Computed values

## C-type Y2O3, substitutional bismuth on the yttrium site (Bi(Y)), charge +2, on the Y site with 6 O at 2.28 Å, atom: Y with 6 O at 2.21 to 2.42 Å, 3.6 Å from the defect
r²SCAN results
net Bader charge on Y in the ground state: 2.20 e
Y Bader charge variation ΔQ with respect to the perfect lattice: 0.00 e

## Ti3SiC2 (P63/mmc), Y on Si's site
r²SCAN results
partial charge on yttrium from Bader analysis: 0.74 e
magnetic moment on the Y atom: 0 μ_B
V_rel: 10.1 Å3
shortest yttrium-titanium distance: 2.80 Å
shortest yttrium-silicon distance: 3.04 Å
shortest yttrium-carbon distance: 3.64 Å